Simulation summary

We ran r2SCAN+rVV10 on a Co atom (in C6H5CoO; bonded to 6 C, and to 2 Ir of the surface) of reacted CoCp(CO)2 (split into C6H5CoO (on Ir) and CO (on Ir)) on p(2×2)-O/Ir(111) (0.25 ML, fcc hollow) (adsorbate coverage of 0.98 per nm²) (remark: other products may be lower) and found that its length of the shortest cobalt–carbon bond is 1.80 Å, its maximum Co–C bond length is 2.09 Å, its adsorbate–substrate bond distance d(Co–Ir) is 2.52 Å and its height along the surface normal, measured from the adsorbate-free slab's topmost heavy atom is 1.0 Å.